## threefold-coordinated Si with two O and one Si neighbours and an unpaired dangling bond, near the SiO2/Si(001) interface (model 2), a-SiO2 side of interface 1, d = 0.9 Å
HSE06 results
remark: one site in one model; one charge is only metastable; the defect moves or rebonds away from this site; a nearby site is lower; a lower state of another sort isn't counted; this method missed its lab check
Et − Ev (+1/0), Si: 1.75 eV
E_CBM(Si) − ε(+1/0): -0.62 eV
thermodynamic charge-state transition energy (+1/0) measured from the valence band top of amorphous SiO2: 5.51 eV
trap depth below the conduction band of amorphous SiO2, +1/0 transition: 1.96 eV
Et − Ev (+1/-1), Si: 1.53 eV
E_CBM(Si) − ε(+1/-1): -0.40 eV

## near-interface Si DB (back bonds to 2 Si + 1 O) in HfO2/SiO2/Si(001) model 2, 0.6 Å deep in Si, interface 4, bottom Si(001)/SiO2 interface
HSE06 results
remark: one site in one model; this method failed its lab check
Et − Ev (+1/0), Si: 0.20 eV
E_CBM(Si) − ε(+1/0): 0.93 eV
thermodynamic charge-state transition energy (+1/0) measured from the valence band top of amorphous HfO2: 2.93 eV
trap depth below the conduction band of amorphous HfO2, +1/0 transition: 2.62 eV
thermodynamic charge-state transition energy (+1/0) measured from the valence band top of amorphous SiO2: 3.91 eV
trap depth below the conduction band of amorphous SiO2, +1/0 transition: 3.56 eV